Simulation summary

When orthorhombic Sn₂BiTaO₆ [Pmm2] is calculated with DFT-PBE, the ρ_calc is 6.959 g/cm3, the mean NN distance is 2.074 Å, the lattice constant a is 3.897 Å, the cell parameter along the b axis is 8.044 Å, the c is 5.506 Å and the mean distance d_avg of the 8 nearest atoms from the Sn site is 2.771 Å.